DFT results

compound & space group & observed & method & result \\
\hline
Y2Co3Ru3B4 & P2/m & - & r²SCAN & number of 2p electrons per boron atom in filled states 2.5; occupied B 2p band centre relative to EF -3.88 eV \\
orthorhombic Mg6Ga5Sn & Cmmm & - & r²SCAN & plasma frequency ωp 8.99 eV; vF,rms 13.1 ×10⁵ m/s; interconnect figure of merit ρλ 8.42 ×10⁻¹⁶ Ω m²; minimum unscreened plasma frequency 8.52 eV; largest principal plasma frequency 9.28 eV; ρ × λ (best axis) 8.11 ×10⁻¹⁶ Ω m² \\
tetragonal Y2Ag & P4/mmm & - & r²SCAN & plasma frequency ωp 3.01 eV; vF,rms 3.66 ×10⁵ m/s; interconnect figure of merit ρλ 21.7 ×10⁻¹⁶ Ω m²; minimum unscreened plasma frequency 1.32 eV; largest principal plasma frequency 3.57 eV; ρ × λ (best axis) 15.6 ×10⁻¹⁶ Ω m² \\
tetragonal ScRh2Cu & P4/mmm & - & r²SCAN & atomic volume 14 Å3/atom \\
tetragonal Mg5Pt3 & I4/mcm & - & r²SCAN & reflectivity for light of wavelength 450 nm 54 %; reflectivity for light of wavelength 550 nm 55 %; reflectivity for light of wavelength 633 nm 64 %; reflectivity for light of wavelength 650 nm 67 % \\
tetragonal Ba2MgZn4Al3 & P-4m2 & - & r²SCAN & density of states at the Fermi energy 0.45 per eV per atom \\
monoclinic KGd(BH4)4 & P2_1/c & - & r2SCAN shifted to the HSE06 gap & n∞ 1.62; electronic dielectric constant 2.63; real refractive index (589 nm) 1.64; long-wavelength refractive-index anisotropy 0.032; Δn(589 nm) 0.033; νd 44 \\
orthorhombic ytterbium(III) sulfide & Pnma & - & r²SCAN & mean Bader charge on ytterbium atoms 1.83 e; mean Bader charge on sulfur atoms -1.22 e \\
triclinic K4PuO5 & P-1 & - & r2SCAN+U & energy above the hull (EAH) 11 meV per atom; mass per unit volume 4.50 g/cc \\
triclinic iron(III) metaphosphate & P-1 & - & HSE & calculated bandgap 3.5 eV \\
tetragonal Rb3Cr2Cl7 & I4/mmm & - & r2SCAN+U+rVV10 & density of states at the Fermi energy 0.15 per eV per atom \\
tetragonal La2RhPt4Ga3 & P-4m2 & - & r²SCAN & La 5d projected DOS at the Fermi level (states/eV per La atom) 0.70; La 4f projected DOS at the Fermi level (states/eV per La atom) 0.10; Rh 4d projected DOS at the Fermi level (states/eV per Rh atom) 1.62; Pt 5d projected DOS at the Fermi level (states/eV per Pt atom) 0.31; Ga 4s projected DOS at the Fermi level (states/eV per Ga atom) 0.13; Ga 4p projected DOS at the Fermi level (states/eV per Ga atom) 0.43 \\
RbDy(SO4)2 & Pnna & - & r²SCAN & bulk modulus K 40 GPa \\
monoclinic lead zirconate & Cm & PbZrO3 (orthorhombic perovskite, Pbam): bulk modulus = 154 GPa & r²SCAN & modulus of hydrostatic compression 116 GPa \\
orthorhombic Ba2GaSi & Amm2 & - & r²SCAN & color coordinate L* 70; a* value 1; CIELAB b* -3; colour coordinate C* (CIELAB) 4 \\
tetragonal CaY2Rh3 & P4/mmm & - & r²SCAN & real part of the dielectric constant at a wavelength of 633 nm -5.0; Im(ε) at 633 nm 9.1 \\
orthorhombic SrPbTi2O6 & Amm2 & - & r2SCAN shifted to the HSE06 gap & direct absorption onset at α = 1 μm⁻¹ 3.92 eV; calculated blueshift of the absorption onset from the bandgap 0.92 eV; direct absorption onset at α = 10 μm⁻¹ 4.26 eV; absorption coefficient at 589 nm from direct transitions 0.00 per μm; theoretical maximum power conversion efficiency of a 0.5 μm thick solar cell from direct absorption 0.7 % \\
Ti4OS8Cl6 & C2/c & - & r2SCAN+rVV10 & electric field gradient (EFG) Vzz at oxygen nuclei -3.15 ×10²¹ V/m²; electric field gradient asymmetry η at the oxygen nucleus 0.01; O quadrupolar coupling constant CQ (absolute value) 1.95 MHz; highest ν_NQR(O) 0.585 MHz \\
cubic NaCu3MnS4 & P-43m & - & r²SCAN & color coordinate L* 49; a* value -3; CIELAB b* -14; colour coordinate C* (CIELAB) 15 \\
tetragonal indium phosphate & I-4 & - & r2SCAN with spin–orbit coupling & spin splitting ΔEVB 3 meV; spin-orbit-induced spin splitting in the conduction band 0.00 meV \\
monoclinic C3H4KN7O & P2_1 & - & r2SCAN+rVV10 & density of states effective mass of holes 8.1 mₑ; 300 K effective density of valence-band states NV 5.8e+20 cm^-3; energy separation between the two highest valence bands 0.00 eV \\
Zr3Co8Ga & P3m1 & - & r²SCAN & formation enthalpy -0.2 eV/atom \\
tetragonal In2Se5 & I4/m & - & r2SCAN+rVV10 & elastic constant C16 -2.8 GPa \\
Y3PdCu2 & P4/mmm & - & r²SCAN & atomic volume 21 Å3/atom \\
monoclinic Y6Sb2AsSe3 & C2/m & - & r2SCAN+rVV10 & occupied As 4s band centre relative to EF -11.51 eV; number of 4p electrons per arsenic atom in filled states 3.9; occupied As 4p band centre relative to EF -3.40 eV; number of 4p electrons per selenium atom in filled states 4.7; occupied Se 4p band centre relative to EF -5.00 eV \\
orthorhombic KNa2AsO4 & Pmn2_1 & - & r²SCAN & electron effective mass along b 0.47 mₑ; c-axis electron effective mass 0.48 mₑ; electron m* (∥ a) 0.48 mₑ \\
EuHf(BO3)2 & R-3 & - & r²SCAN & number of 2p electrons per boron atom in filled states 1.0; centre of gravity of the occupied B 2p states with respect to the top of the valence band -8.83 eV; number of 2p electrons per oxygen atom in filled states 4.9; centre of gravity of the occupied O 2p states with respect to the top of the valence band -7.11 eV \\
tetragonal V5MoFe4 & P4/mmm & - & r²SCAN & V 3d projected DOS at the Fermi level (states/eV per V atom) 0.76; Mo 4d projected DOS at the Fermi level (states/eV per Mo atom) 0.28; Fe 3d projected DOS at the Fermi level (states/eV per Fe atom) 0.41 \\
orthorhombic ScIn5 & Cmmm & - & r²SCAN & ρλ along the worst axis 12.9 ×10⁻¹⁶ Ω m² \\
hexagonal SrAuGe & P6_3/mmc & - & r²SCAN & dNN(Au–Ge) 2.54 Å; dNN(Sr–Au) 3.41 Å \\
Pt5Cu3 & P1 & - & r²SCAN & atomic volume 14 Å3/atom \\
KPdCl2F & P4/mmm & - & r²SCAN & mean Bader charge on potassium atoms 0.88 e; mean Bader charge on palladium atoms 0.99 e; mean Bader charge on chlorine atoms -0.59 e; mean Bader charge on fluorine atoms -0.70 e \\